DFT results

HISS run on zinc blende gallium(III) phosphide in F-43m, No. 216, Ge incorporated on the P sublattice (Ge_P), net spin 1 μB at charge 0 and 0 μB at charge -1 (remark: from an extrapolated curve; such values missed their lab check) finished: relaxation energy (charge 0, from the geometry of charge -1) = 0.21 eV, Huang Rhys factor (charge 0, from the geometry of charge -1) = 9.5
HISS run on rutile (titania), Co incorporated on the Ti sublattice (Co_Ti), net spin 3 μB at charge +2 and 2 μB at charge +1 (remark: the same atoms are lower as another defect; one charge is never the lowest (negative U); depends on the cell's size; from an extrapolated curve; such values missed their lab check) finished: relaxation energy (charge +2, from the geometry of charge +1) = 1.45 eV, Huang Rhys factor (charge +2, from the geometry of charge +1) = 38
HISS run on 4H-SiC in P63mc, Al on Si's site next to interstitial H, on the quasi-cubic site of Si, net spin 1 μB at charge -1 and 0 μB at charge -2 (remark: one charge is never the lowest (negative U); the pair isn't bound at some charges; such values missed their lab check) finished: relaxation energy (charge -1, from the geometry of charge -2) = 0.79 eV, Huang Rhys factor (charge -1, from the geometry of charge -2) = 11, effective phonon energy (charge -1, along the -1/-2 configuration coordinate) = 67 meV, relaxation energy (charge -2, from the geometry of charge -1) = 0.94 eV, Huang Rhys factor (charge -2, from the geometry of charge -1) = 12, effective phonon energy (charge -2, along the -1/-2 configuration coordinate) = 78 meV
DD-r2SCAN run on sapphire (aluminum oxide), H–Mg defect pair (H_i–Mg_Al), net spin 0 μB at charge 0 and 1 μB at charge -1, in a metastable form at charge 0 (remark: one charge is never the lowest (negative U); such values missed their lab check) finished: relaxation energy (charge 0, from the geometry of charge -1) = 4.57 eV
HSE06 run on beta-gallium(III) oxide in C2/m, No. 12, vacancy–S defect pair (V_Ga–S_O), on the Ga site with 4 O neighbours at a mean 1.84 Å and the O site with 3 Ga neighbours at a mean 1.91 Å, net spin 0 μB at charge -1 and 1 μB at charge -2, in a metastable form at charge -1 (remark: the same atoms are lower as another defect; a lower electronic state was found; one charge is never the lowest (negative U); such values missed their lab check) finished: relaxation energy (charge -1, from the geometry of charge -2) = 2.18 eV
DD-r2SCAN run on wurtzite AlN in P63mc, Tc on Al's site, net spin 1 μB at charge +1 and 0 μB at charge 0 (remark: such values missed their lab check) finished: relaxation energy (charge +1, from the geometry of charge 0) = 0.71 eV, Huang Rhys factor (charge +1, from the geometry of charge 0) = 12, effective phonon energy (charge +1, along the +1/0 configuration coordinate) = 51 meV, relaxation energy (charge 0, from the geometry of charge +1) = 0.70 eV, Huang Rhys factor (charge 0, from the geometry of charge +1) = 12, effective phonon energy (charge 0, along the +1/0 configuration coordinate) = 50 meV
DD-r2SCAN run on monoclinic HfO2 in P21/c, In on Hf's site next to Nb on Hf's site, net spin 0 μB at charge 0 and 1 μB at charge -1 (remark: such values missed their lab check) finished: relaxation energy (charge 0, from the geometry of charge -1) = 0.95 eV, Huang Rhys factor (charge 0, from the geometry of charge -1) = 15, effective phonon energy (charge 0, along the 0/-1 configuration coordinate) = 57 meV, relaxation energy (charge -1, from the geometry of charge 0) = 0.97 eV, Huang Rhys factor (charge -1, from the geometry of charge 0) = 16, effective phonon energy (charge -1, along the 0/-1 configuration coordinate) = 56 meV
r²SCAN run on ceria (cerium dioxide) in Fm-3m, No. 225, Sc incorporated on the Ce sublattice (Sc_Ce), net spin 1 μB at charge 0 and 0 μB at charge -1 (remark: from an extrapolated curve; such values missed their lab check) finished: relaxation energy (charge 0, from the geometry of charge -1) = 0.68 eV, Huang Rhys factor (charge 0, from the geometry of charge -1) = 21
r2SCAN+rVV10 with HSE06 band edges run on zinc-blende AlSb, Bi at the Al position (remark: unreliable, as a larger cell changes the relaxation energy greatly) finished: relaxation energy (electron capture at charge +1) = 0.14 eV, mean phonon energy (electron capture at charge +1) = 28 meV
HISS run on alpha-quartz silicon dioxide, Zr–S defect pair (Zr_Si–S_O), net spin 0 μB at charge +2 and 1 μB at charge +1, in a metastable form at charge +1 (remark: it has rearranged away from the named sites; a lower electronic state was found; such values missed their lab check) finished: relaxation energy (charge +2, from the geometry of charge +1) = 3.19 eV, relaxation energy (charge +1, from the geometry of charge +2) = 3.90 eV
DD-r2SCAN run on cubic BAs in F-43m, Cu on B's site, net spin 1 μB at charge -1 and 0 μB at charge -2 (remark: such values missed their lab check) finished: relaxation energy (charge -1, from the geometry of charge -2) = 0.10 eV, Huang Rhys factor (charge -1, from the geometry of charge -2) = 4.4, effective phonon energy (charge -1, along the -1/-2 configuration coordinate) = 24 meV, relaxation energy (charge -2, from the geometry of charge -1) = 0.10 eV, Huang Rhys factor (charge -2, from the geometry of charge -1) = 4.4, effective phonon energy (charge -2, along the -1/-2 configuration coordinate) = 24 meV
r²SCAN run on HfZrO4 (HZO) in Pc, No. 7, H–F defect pair (H_i–F_O), on the O site with 1 Hf + 2 Zr neighbours at a mean 2.11 Å, net spin 1 μB at charge -1 and 0 μB at charge -2 (remark: one charge is never the lowest (negative U); such values missed their lab check) finished: relaxation energy (charge -1, from the geometry of charge -2) = 1.22 eV